crystal  space group  method  ρλ figure of merit along the worst transport axis [×10⁻¹⁶ Ω m²]
SrLa2YFe  P4/mmm  r2SCAN  55.4
Y2PdPt3Si4  P-4m2  r2SCAN  21.8